a freestanding (011)-oriented Hf0.5Zr0.5O2 thin film 8 cation layers thick, cut from the ferroelectric orthorhombic Pca2_1 phase (P along c, Hf and Zr ordered on alternate planes, adsorption of 1 × (Cl⁻ on the positive side, H⁺ on the negative side) per 37 Å²) was studied in one-shot HSE06 on r2SCAN+rVV10 orbitals and geometries (remark: not checked against measurements), where its surface energy per unit area (mean of both faces, relative to the crystal and free HCl at 0 K) equals 0.99 J/m2, its energy measured from the monoclinic (P21/c) bulk and a reservoir of free HCl at 0 K equals 356.9 meV per cation and its polymorph energy of the bulk from which the slab was cut, measured from the monoclinic (P21/c) bulk equals 66.1 meV per cation. the reaction InH2(PH3)(g) + e⁻ → InH2⁺(g) + PH3(g) + 2e⁻ was studied in ωB97M-V//ωB97X-D3(BJ) (remark: not checked against measurements), where its minimum energy thermochemically required for the reaction at 0 K equals 6.95 eV. Within DFT-r2SCAN, an O vacancy in amorphous In-Zn oxide (In:Zn = 1:2) (156-atom sample no. 6) (remark: a learned potential made the glass; not checked against measurements) is found to have an average relative energy across all O sites, each only locally relaxed, with the most stable configuration found as zero, charge +2 of 1.28 eV and a standard deviation of the energy over all oxygen sites, charge +2, each only locally relaxed of 0.52 eV. Se on O's site in α-Al2O3 (R-3c) (neutral) was studied in DFT-HSE06, where its Se–Al interatomic distance (2 closest Al neighbours) equals 2.14 angstrom, its force constant k of the Se–Al stretch (2 nearest Al atoms) equals 18.4 eV/Å², its distance from Se to each of its 3rd to 4th closest Al neighbors equals 2.23 angstrom and its radial force constant per pair for the 3rd to 4th shortest Se–Al distances equals 12.4 eV/Å². An O atom (bonded to 2 In, 1 Ga and 1 Zn; 2.82 Å from the defect) at interstitial H (charge -1; as a hydroxyl; nearest metals Zn at 2.4 Å, Zn at 2.7 Å, In at 2.7 Å, In at 2.7 Å and In at 2.8 Å) in amorphous In-Ga-Zn oxide (In:Ga:Zn = 1:3:6) was studied in HSE06 on r2SCAN geometries (remark: such values missed their lab check; a learned potential made the glass; metals trap two of the electrons, and in HSE06 such forms are almost never as stable as charge +1; includes a lasting rearrangement of the glass), where its ¹⁷O NMR quadrupolar coupling parameter C_Q equals -2.18 MHz. Within r2SCAN+rVV10//rev-vdW-DF2, the reaction Mo((CH3)3CN)2(C2H5)Cl* + H* → Mo((CH3)3CN)2Cl* + C2H6* on Mo(110) (remark: this method puts whole depositions too far uphill; a bond is so stretched that an adsorbate may be little more than its pieces) is found to have a surface reaction energy ΔE, each adsorbate in its own cell of 0.37 eV. adsorbed atomic B on Al-terminated RuAl(100) was studied in rev-vdW-DF2 (remark: this method missed its lab check), where its energy of formation from BH3(g) and H2(g) equals 0.68 eV. a near-interface N dangling bond with mixed back bonds (two Ga, one Al) for Si3N4 on polar-oriented Al0.25Ga0.75N (1.0 Å into the Al0.25Ga0.75N from interface 2, the N face, (000-1), of Al0.25Ga0.75N against Si3N4, total charge 0, reaction: N• + H2 → N-H + H) was studied in DFT-r2SCAN (remark: one path at one site in one model; the bonds that change differ from those named; the released atom ends up bonded, not free; an end point may not be fully relaxed; the path dips below its start; not checked against measurements), where its energy change from the isolated neutral dangling bond and gaseous H2 to the initial state equals 0.50 eV.